Ca1 Co2 Zr1 in P4/mmm, #123, lattice parameters set to CaZrIr₂ values by HSE12 -> net moment 0.46 μB/atom
Fe4 Mg1 Y1 in F-43m, #216 by GGA-PBEsol -> net moment 1.09 μB/atom
Fe2 La1 in Fd-3m, #227 by rVV10+U -> net moment 1.18 μB/atom
Cl4 Cr1 Rb2 in I4/mmm, #139 by OFR2 -> net moment 0.57 μB/atom
Pd3 V1 in R-3m, #166 by PBEsol+SOC -> net moment 0.30 μB/atom
Fe2 Si3 Sn1 in I4mm, #107 by AM05 -> net moment 0.07 μB/atom
RuTiAl in I4mm by LDA (VWN) -> net moment 0.00 μB/atom
Nd3PbN in Pm-3m by HISS (remark: doubtful: the cells may be in different spin or electronic states, so their differences needn't come from the stated change) -> net moment 2.21 μB/atom